First-principles data

dielectric-dependent PBE0 run on amorphous Ta0.6Ca0.4O1.9/GaN insulator-semiconductor interface (remark: a learned potential made the glass) finished: calculated insulator gap = 6.281 eV
dielectric-dependent PBE0 run on amorphous Si0.6Ca0.4O1.6/Si3Ge insulator-semiconductor interface (remark: a learned potential made the glass; this method failed its lab check) finished: calculated insulator gap = 7.885 eV
dielectric-dependent PBE0 run on amorphous TiO2/1L-WS2 insulator-semiconductor interface (remark: a learned potential made the glass; this method failed its lab check) finished: calculated insulator gap = 4.661 eV
dielectric-dependent PBE0 run on amorphous Sr0.7Tb0.3O1.15 on 4H-SiC (remark: a learned potential made the glass; 4f levels left out) finished: calculated insulator gap = 4.656 eV
dielectric-dependent PBE0 run on amorphous Nb0.8Y0.2O2.3 on 4H-SiC (remark: a learned potential made the glass) finished: calculated insulator gap = 5.303 eV
dielectric-dependent PBE0 run on amorphous BeGeO3/GaN insulator-semiconductor interface (remark: a learned potential made the glass) finished: calculated insulator gap = 6.838 eV
dielectric-dependent PBE0 run on amorphous Pr0.9Sc0.1O1.5/GaN insulator-semiconductor interface (remark: a learned potential made the glass; 4f levels left out) finished: calculated insulator gap = 4.959 eV
dielectric-dependent PBE0 run on amorphous Ta0.9Nb0.1O2.5/4H-SiC insulator-semiconductor interface (remark: a learned potential made the glass) finished: calculated insulator gap = 5.450 eV
dielectric-dependent PBE0 run on amorphous Hf0.7Si0.3O1.71N0.19/4H-SiC insulator-semiconductor interface (remark: a learned potential made the glass) finished: calculated insulator gap = 6.130 eV
dielectric-dependent PBE0 run on amorphous In0.7Ga0.3O1.5/GaN insulator-semiconductor interface (remark: a learned potential made the glass) finished: calculated insulator gap = 2.979 eV
dielectric-dependent PBE0 run on amorphous Ca0.7Sc0.3O1.15/4H-SiC insulator-semiconductor interface (remark: a learned potential made the glass) finished: calculated insulator gap = 5.260 eV
dielectric-dependent PBE0 run on amorphous Ba2In2O5/4H-SiC insulator-semiconductor interface (remark: a learned potential made the glass) finished: calculated insulator gap = 3.793 eV
dielectric-dependent PBE0 run on amorphous GeO2/InP insulator-semiconductor interface (remark: a learned potential made the glass; this method failed its lab check) finished: calculated insulator gap = 6.645 eV
dielectric-dependent PBE0 run on amorphous Be0.9Si0.1O1.1/4H-SiC insulator-semiconductor interface (remark: a learned potential made the glass) finished: calculated insulator gap = 8.483 eV
dielectric-dependent PBE0 run on amorphous Dy0.6Si0.4O1.7/SiGe3 insulator-semiconductor interface (remark: a learned potential made the glass; this method failed its lab check; 4f levels left out) finished: calculated insulator gap = 6.920 eV
dielectric-dependent PBE0 run on amorphous BaO on SiGe3 (remark: a learned potential made the glass; this method failed its lab check) finished: calculated insulator gap = 3.696 eV
dielectric-dependent PBE0 run on amorphous Er0.5Ga0.5O0.91N0.39/4H-SiC insulator-semiconductor interface (remark: a learned potential made the glass; 4f levels left out) finished: calculated insulator gap = 3.720 eV
dielectric-dependent PBE0 run on amorphous P0.6Ga0.4O2.1/4H-SiC insulator-semiconductor interface (remark: a learned potential made the glass) finished: calculated insulator gap = 8.310 eV
dielectric-dependent PBE0 run on amorphous Si3N4/InGaAs2 insulator-semiconductor interface (remark: a learned potential made the glass; this method failed its lab check) finished: calculated insulator gap = 4.655 eV
dielectric-dependent PBE0 run on amorphous Si2Ta2O9 on GaAs (remark: a learned potential made the glass; this method failed its lab check) finished: calculated insulator gap = 6.757 eV
dielectric-dependent PBE0 run on amorphous Sc0.6B0.4O1.5 on GaN (remark: a learned potential made the glass) finished: calculated insulator gap = 7.001 eV
dielectric-dependent PBE0 run on amorphous Zr0.6Ge0.4O2/Si insulator-semiconductor interface (remark: a learned potential made the glass; this method failed its lab check) finished: calculated insulator gap = 6.122 eV
dielectric-dependent PBE0 run on amorphous Al0.8Sr0.2O1.02N0.25/InP insulator-semiconductor interface (remark: a learned potential made the glass; this method failed its lab check) finished: calculated insulator gap = 5.492 eV
dielectric-dependent PBE0 run on amorphous HfSrO3/InGaP2 insulator-semiconductor interface (remark: a learned potential made the glass; this method failed its lab check) finished: calculated insulator gap = 5.640 eV